Simulation summary

| Formula | System | Functional | Remark | Result |
|---|---|---|---|---|
| gas-phase reaction Te(NHtBu)2 → Te(NH2)(NHtBu) + Me2C=CH2 | - | ωB97M-V//PBE0-D3(BJ) | not checked against measurements | activation enthalpy at 298 K (one step) 283.0 kJ/mol; Gibbs energy of activation at 298 K and 1 bar (one step) 282 kJ/mol; Gibbs energy of activation at 500 K and 1 bar (one step) 282 kJ/mol; Gibbs energy of activation at 700 K and 1 bar (one step) 281 kJ/mol |
| gas-phase protolysis Ru(EtCp)(dmpd) + CH3OH → Ru(CH3O)(dmpd) + EtCpH | EtCpH: 1-ethylcyclopentadiene, dmpd: 2,4-dimethylpentadienyl | ωB97M-V//ωB97X-D3(BJ) | this method missed its lab check on activation energies; the saddle lies below the separated products | activation enthalpy at 298 K (from separated reactants, singlet path) 167.6 kJ/mol |
| gas-phase reaction GeH3Me → GeH2 + CH4 | - | CCSD(T)//PBE0-D3(BJ) | the same calculation in ωB97M-V missed its lab check | activation enthalpy at 298 K (one step) 248.3 kJ/mol |
| the gas-phase reaction ZnH2 + H2S → ZnH(SH) + H2 | - | ωB97M-V//PBE0-D3(BJ) | not checked against measurements; the barrier from the reactants' complex may be much higher | activation enthalpy at 298 K (one step, from separated reactants) 68.0 kJ/mol; Gibbs energy of activation at 298 K and 1 bar (one step, from separated reactants) 102 kJ/mol; Gibbs energy of activation at 500 K and 1 bar (one step, from separated reactants) 125 kJ/mol; Gibbs energy of activation at 700 K and 1 bar (one step, from separated reactants) 147 kJ/mol |
| gas-phase ligand exchange Ru(C2H5)Cp(CO)2 + AlI3 → RuCpI(CO)2 + Al(C2H5)I2 | - | ωB97M-V//ωB97X-D3(BJ) | not checked against measurements | activation enthalpy at 298 K (from separated reactants, singlet path) 12.4 kJ/mol |
| the gas-phase oxidative addition CuCl + N2H4 → Cu(NH2)2Cl | - | PBE0-D3(BJ)//ωB97X-D3(BJ) | the same calculation in ωB97M-V missed its lab check on activation energies; spin-contaminated | activation enthalpy at 298 K (from separated reactants, singlet path) -3.3 kJ/mol |
| the gas-phase reaction Si(NCO)4 + HF → SiF(NCO)3 + HNCO | - | ωB97M-V//PBE0-D3(BJ) | not checked against measurements; the barrier from the reactants' complex may be much higher | activation enthalpy at 298 K (one step, from separated reactants) 89.7 kJ/mol; Gibbs energy of activation at 298 K and 1 bar (one step, from separated reactants) 136 kJ/mol; Gibbs energy of activation at 500 K and 1 bar (one step, from separated reactants) 167 kJ/mol; Gibbs energy of activation at 700 K and 1 bar (one step, from separated reactants) 198 kJ/mol |
| gas-phase reaction Ir(hfac)(chd) + H2 → IrH(chd) + Hhfac | chd: 1,3-cyclohexadiene, hfac: hexafluoroacetylacetonato | PBE0-D3(BJ) | not checked against measurements; the saddle lies below the separated products; oxidative addition wasn't searched | activation enthalpy at 298 K (one step, from separated reactants) 81.6 kJ/mol; activation entropy at 298 K and 1 bar (one step, from separated reactants) -105 J/(mol K) |
| gas-phase abstraction Ir(EtCp)(cod) + CH3 → Ir(cyclo[C(CH2CH2)CHCHCHCH])(cod) + CH4 | cod: 1,5-cyclooctadiene | r²SCAN-D4//ωB97X-D3(BJ) | the same calculation in ωB97M-V missed its lab check on activation energies | activation enthalpy at 298 K (from separated reactants, doublet path) 40.2 kJ/mol |
| gas-phase ligand exchange between MoCl5 and SiH2Cl2 to form MoHCl4 and SiHCl3 | - | PBE0-D3(BJ)//ωB97X-D3(BJ) (ωB97X-V for some structures) | not checked against measurements | activation enthalpy at 298 K (from separated reactants, doublet path) 33.9 kJ/mol |
| gas-phase reaction ZrH4 + NH3 → ZrH3(NH2) + H2 | - | r²SCAN-D4//PBE0-D3(BJ) | not checked against measurements; the reactants first form a complex; the barrier from the reactants' complex may be much higher | activation enthalpy at 298 K (one step, from separated reactants) -44.6 kJ/mol |
| gas-phase reaction W(NtBu)2H(NMe2) → W(NtBu)2 + HNMe2 | - | PBE0-D3(BJ) | not checked against measurements; the saddle lies below the separated products | activation enthalpy at 298 K (one step) 218.5 kJ/mol; activation entropy at 298 K and 1 bar (one step) 0 J/(mol K) |
| gas-phase silylation Cu(dmap)2 + SiH4 → Cu(SiH3)(dmap) + Hdmap | Hdmap: 1-dimethylamino-2-propanol, dmap: 1-dimethylamino-2-propoxide | r²SCAN-D4//ωB97X-D3(BJ) | not checked against measurements; the saddle lies below the separated products | activation enthalpy at 298 K (from separated reactants, doublet path) 82.1 kJ/mol |
| the gas-phase oxidative addition Ru(CH2CHCHCH2)(CO)2 + Si2H6 → Ru(CH2CHCHCH2)(SiH3)2(CO)2 | - | r²SCAN-D4//ωB97X-D3(BJ) | the same calculation in ωB97M-V missed its lab check on activation energies | activation enthalpy at 298 K (from separated reactants, singlet path) -27.5 kJ/mol |
| gas-phase oxidative addition Ir(MeCp) + NH3 → IrH(MeCp)(NH2) | - | PW6B95-D3(BJ)//ωB97X-D3(BJ) | the same calculation in ωB97M-V missed its lab check on activation energies; strong spin-orbit coupling is left out | activation enthalpy at 298 K (from separated reactants, singlet path) -76.1 kJ/mol |
| homogeneous gas reaction ZnCl2 + SiCl3 → ZnCl + SiCl4 (abstraction route) | - | ωB97M-V//ωB97X-D3(BJ) | this method missed its lab check on activation energies | activation enthalpy at 298 K (from separated reactants, doublet path) 13.8 kJ/mol |
| gas-phase reaction Pt(acac)2 + HF → PtF(acac) + Hacac | acac: acetylacetonato | ωB97M-V//PBE0-D3(BJ) | not checked against measurements; the saddle lies below the separated products; a lower saddle may have been missed; the barrier from the reactants' complex may be much higher | activation enthalpy at 298 K (one step, from separated reactants) 99.4 kJ/mol; Gibbs energy of activation at 298 K and 1 bar (one step, from separated reactants) 136 kJ/mol; Gibbs energy of activation at 500 K and 1 bar (one step, from separated reactants) 163 kJ/mol; Gibbs energy of activation at 700 K and 1 bar (one step, from separated reactants) 189 kJ/mol |
| the gas-phase reaction ScCl3 + H2O → ScCl2(OH) + HCl | - | r²SCAN-D4//ωB97M-V | not checked against measurements; the saddle lies below the separated products; the reactants first form a complex; a lower saddle may have been missed; the barrier from the reactants' complex may be much higher | activation enthalpy at 298 K (one step, from separated reactants) -34.0 kJ/mol |
| gas-phase reaction SiCl3(StBu) → SiCl3(SH) + Me2C=CH2 | - | PBE0-D3(BJ) | not checked against measurements | activation enthalpy at 298 K (one step) 170.8 kJ/mol; activation entropy at 298 K and 1 bar (one step) 21 J/(mol K) |
| gas-phase reaction SbEt3 + HF → SbEt2F + C2H6 | - | PBE0-D3(BJ) | not checked against measurements; the barrier from the reactants' complex may be much higher | activation enthalpy at 298 K (one step, from separated reactants) 119.6 kJ/mol; activation entropy at 298 K and 1 bar (one step, from separated reactants) -137 J/(mol K) |
| gas-phase reaction SiHCl3 + HCl → SiCl4 + H2 | - | CCSD(T)//ωB97X-D3(BJ) | the same calculation in ωB97M-V missed its lab check on activation energies | activation enthalpy at 298 K (from separated reactants, singlet path) 187.4 kJ/mol |
| gas-phase reaction Bi(OEt)3 + NH3 → Bi(NH2)(OEt)2 + EtOH | - | PBE0-D3(BJ) | not checked against measurements; the saddle lies below the separated products; the barrier from the reactants' complex may be much higher | activation enthalpy at 298 K (one step, from separated reactants) 22.6 kJ/mol; activation entropy at 298 K and 1 bar (one step, from separated reactants) -162 J/(mol K) |
| gas-phase reaction W(OEt)6 + H2O → W(OH)(OEt)5 + EtOH | - | PBE0-D3(BJ) | not checked against measurements; the barrier from the reactants' complex may be much higher | activation enthalpy at 298 K (one step, from separated reactants) 63.1 kJ/mol; activation entropy at 298 K and 1 bar (one step, from separated reactants) -186 J/(mol K) |
| gas-phase reaction Bi(NiPr2)3 → BiH(NiPr2)2 + iPrN=CMe2 | - | r²SCAN-D4//PBE0-D3(BJ) | not checked against measurements | activation enthalpy at 298 K (one step) 154.9 kJ/mol |